amorphous Si40C44H60 (SiC:H, [H] = 42 at.%), reaction Si-Si + H2S → Si-SH + H-Si of one molecule with one Si-Si bond, at one 2.21 Å bond picked for a low transition state, with the attacked Si bonded to 1 H, 2 C and 1 Si, and the leaving Si to 3 C and 1 Si at angles of 88°, 100° and 115° to the bond
functional: r2SCAN+rVV10
remark: the glass is a bond-switching model; other bonds change too; the attacked bond doesn't fully break
zero-point correction to ETS, with the free gas and the empty glass as reference: 0.00 eV
ZPE correction to ΔE_rxn (relative to the separated gas molecule and glass): 0.11 eV

vitreous HfSiO4, reaction Hf-O + H2S → Hf-SH + H-O of one molecule with one Hf-O bond, at one 1.97 Å bond picked for a low product, with the attacked Hf bonded to 6 O, and the leaving O to 2 Hf at an angle of 107° to the bond
functional: r2SCAN+rVV10
remark: a learned potential made the glass; other bonds change too; the attacked bond doesn't fully break
zero-point correction to ETS, with the free gas and the empty glass as reference: 0.02 eV
ZPE correction to ΔE_rxn (relative to the separated gas molecule and glass): 0.15 eV

α-cristobalite SiO2(101) at a surface fluorine density of 4.9 nm⁻², etch step (*O)2SiF2 + F(g) → (*O)SiF3 + *O• (F• breaking the Si-O back bond, from the Si side; once the site has reacted with 1 HF), 1.63 nm² cell
functional: r2SCAN+rVV10
remark: a structure isn't fully relaxed
zero-point contribution to the energy of the transition state above the separated reactants: 0.01 eV

B-doped silica glass with B/Si = 4/15 (simulated as Si30B8O72), reaction B-O + HCl → B-Cl + H-O of one molecule with one B-O bond, at one 1.37 Å bond picked as typical, with the attacked B bonded to 3 O, and the leaving O to 1 B and 1 Si at an angle of 131° to the bond
functional: r2SCAN+rVV10
remark: the glass is a bond-switching model; the highest of 2 saddles
zero-point correction to ETS, with the free gas and the empty glass as reference: 0.05 eV